Simulation summary

Compound  Symmetry  Case  Functional  Remark  Formation energy per atom [eV per atom]
Li2Ta2SeO3  P3m1, trigonal  -  MACE-MPA-0 (machine-learned potential)  -  -1.81
Zr-Ta-Ga compound ZrTaGa4  P6/mmm, hexagonal  -  hybrid DFT (HSE06)  doubtful: it includes the strain energy of another functional's geometry  -0.21
AlSn  P-6m2  -  MS-PBEl  -  0.12
NbNi4Al  F-43m  -  hybrid DFT (HSE06)  -  -0.20
AgHgCdSiS4  I-4, tetragonal  -  MACE-MPA-0 (machine-learned potential)  doubtful: it relaxed to a cell whose proportions differ from the given one's by over 8%  -0.33
Na2Pd3O4 (sodium palladium oxide)  Immm, orthorhombic  -  LAK  doubtful: it includes the strain energy of another functional's geometry  -1.13
SrCa2NP  P4/mmm, tetragonal  -  SevenNet-l3i5 (machine-learned potential)  -  -0.94
Ba4BiTe2I  I4/mmm, tetragonal  -  LAK  -  -1.77
Y-Zn-Ga compound Y9ZnGa2  Cmmm, orthorhombic  -  SevenNet-0 (machine-learned potential)  -  -0.27
CrZn3Se4 (chromium zinc selenide)  P-43m, cubic  ferromagnetically ordered  r2SCAN-L  doubtful: it includes the strain energy of another functional's geometry  -0.53
BaRhO6Br  P312  -  MACE-MPA-0+D3(BJ) (machine-learned potential)  -  -1.03
Ir-Co compound IrCo5  P-62m, hexagonal  -  r2SCAN+rVV10  -  0.00
Ti-Mo compound Ti3Mo5  P4/mmm, tetragonal  -  DFT (PBEsol)  -  -0.13
La2GaTe  R-3m  -  N12  -  -0.96
MnPt2Sb (manganese platinum antimonide)  I4/mmm, tetragonal  -  DFT-LDA  -  -0.08
As2PTe3  P-3m1, trigonal  -  DFT-LDA  doubtful: it includes the strain energy of another functional's geometry  0.06